1. tetragonal Ni-Cu-Zn compound NiCu2Zn (P4/mmm): r2SCAN B0 167 GPa
2. orthorhombic Al4SiO7 (Pmn21): r2SCAN B0 68 GPa
3. rhombohedral Te4O9 (R-3): r²SCAN+rVV10 B0 53 GPa
4. orthorhombic Lu-Pt-Ga compound Lu3Pt2Ga9 (Imm2): r2SCAN B0 96 GPa
5. monoclinic CaVSi2O6 (C2/c): r²SCAN+U+rVV10 B0 123 GPa
6. orthorhombic ScHf3N4 (scandium hafnium nitride) (Cmmm): r2SCAN B0 265 GPa
7. 2H delafossite AuAlO2: r2SCAN B0 195 GPa
8. monoclinic GeSi2Te6 (C2/c): r²SCAN+rVV10 B0 21 GPa
9. orthorhombic Nd-Co-Al compound Nd2Co3Al9 (Cmcm): r2SCAN B0 114 GPa
10. triclinic CuCrO4 (copper chromium oxide) (P-1): r²SCAN+U B0 28 GPa
11. tetragonal Nb-Au-Al compound Nb2AuAl3 (P4/mmm): r2SCAN B0 152 GPa
12. rhombohedral Mg3Ga2Se6 (magnesium gallium selenide) (R3): r²SCAN+rVV10 B0 37 GPa
13. orthorhombic Na2GeO3 (Cmc21): r2SCAN B0 61 GPa
14. monoclinic Mo-Al compound Mo3Al8 (C2/m): r2SCAN B0 153 GPa
15. tetragonal KLiSe (potassium lithium selenide) (P4/nmm): r2SCAN B0 26 GPa
16. orthorhombic RbCeCuSe3 (rubidium cerium copper selenide) (Cmcm): r²SCAN+rVV10 B0 32 GPa